Computed values

Calculations on an atomically thin sheet of Sb2SeTe2 (uniaxial ε = -0.5% along the shortest lattice translation) with PBEsol yield a lowest optical-branch frequency at the BZ center (negative for an imaginary mode) of 50.61 1/cm.
Calculations on TlInAsBr in Fmmm with PET-OMat-S (machine-learned potential) yield a lowest optical-branch frequency at the BZ center (negative for an imaginary mode) of 13.46 1/cm.
With LDA, we obtain for ordered Ga0.5Al0.5N in Pmc2_1 a lowest optical-branch frequency at the BZ center (negative for an imaginary mode) of 142.6 1/cm.
With SevenNet-l3i5 (machine-learned potential), we obtain for tetrataenite (NiFe) (external pressure of 10 GPa) a lowest optical-branch frequency at the BZ center (negative for an imaginary mode) of 211.2 1/cm.